Calculated properties

RPBE ΔSCF on r2SCAN+rVV10 geometries run on bare Mo(110), surface Mo atom (bonded to 10 Mo, and to 2 C of the adsorbate; 0.1 Å above the adsorbate-free surface's top heavy atom) beside intact adsorbed C2H4, coverage 0.89 per nm² (remark: at best metastable, as a reacted form is lower) finished: binding energy of the Mo 3d5/2 photoemission line (zero at the Fermi level, calibrated using one measured line) = 227.80 eV, Mo 3d5/2 relative binding energy (substrate line set to zero) = -0.09 eV